Calculated properties

## SrCuO6I [P-31m, No. 162]
PBEsol+DMFT results
largest lasting moment of a d shell in the paramagnet: 0.141 μB
largest instantaneous moment of a d shell: 0.894 μB
mass enhancement of the quasiparticles: 1.072

## MnPt4Cu3 [Pmmm, No. 47]
PBEsol+DMFT results
largest lasting moment of a d shell in the paramagnet: 3.884 μB
largest instantaneous moment of a d shell: 3.997 μB

## NiMn [P4/mmm, No. 123]
PBEsol+DMFT results
largest lasting moment of a d shell in the paramagnet: 2.806 μB
largest instantaneous moment of a d shell: 3.173 μB

## epsilon-nickel nitride, (10-10) in-plane biaxial strain of +3%
PBEsol+DMFT results
largest lasting moment of a d shell in the paramagnet: 0.111 μB
largest instantaneous moment of a d shell: 1.075 μB
mass enhancement of the quasiparticles: 1.575

## ZrTi2Pt3Si3 [P3m1, No. 156], (0001) in-plane biaxial strain of -2%
PBEsol+DMFT results
largest lasting moment of a d shell in the paramagnet: 0.000 μB
largest instantaneous moment of a d shell: 1.575 μB

## NbAu2 [P6/mmm, No. 191]
PBEsol+DMFT results
largest lasting moment of a d shell in the paramagnet: 0.082 μB
largest instantaneous moment of a d shell: 1.772 μB
mass enhancement of the quasiparticles: 1.116

## V2Zr2S5Se3 [Pm, No. 6]
PBEsol+DMFT results
largest lasting moment of a d shell in the paramagnet: 0.988 μB
largest instantaneous moment of a d shell: 1.960 μB
mass enhancement of the quasiparticles: 1.721

## Y2TaNbSn2 [P-4m2, No. 115], strained +1.5% in shear between [110] and [001]
PBEsol+DMFT results
largest lasting moment of a d shell in the paramagnet: 0.124 μB
largest instantaneous moment of a d shell: 1.732 μB
mass enhancement of the quasiparticles: 1.022